[PBEsol] CoB [I41/amd], Ni substituting for Co, 1 in 16: substitution energy = 0.02 eV
[PBEsol] CaSc2MoO6 [R3], Cl substituting for O (4-fold site), 1 in 24: substitution energy = 3.47 eV
[r2SCAN+rVV10] ordered Cd0.25Hg0.25Zn0.5S [Pm, monoclinic], substitutional copper impurity at the cadmium site (Cu(Cd)), 1 in every 4 substituted (remark: doubtful: it includes the strain energy of another functional's geometry): substitution energy = 1.29 eV
[SevenNet-0 (machine-learned potential)] Pb5SSe2Te2 [Fmm2], Sb substituting for Te (site 1 of 2), 1 in 6: substitution energy = 0.90 eV